First-principles data

compound; symmetry; system; method; remark; change in rigid work of separation per Ni atom relative to the pure crystal [eV]; maximum traction under rigid separation (estimated at the PBEsol peak-traction opening) [GPa]; relative shift of the maximum traction from the pure-crystal value, estimated at the opening of maximum traction in PBEsol [%]
Fe; Im-3m; cleavage fracture on a (110) plane decorated with Ni_Fe substitutional defects, 4.55 Ni atoms/nm² (1 per 4 primitive surface cells), charge-neutral supercell, cleaved between atomic layers 1.97 Å apart; r²SCAN on rescaled PBEsol geometries; not checked against measurements; -0.16; 32.9; -0.5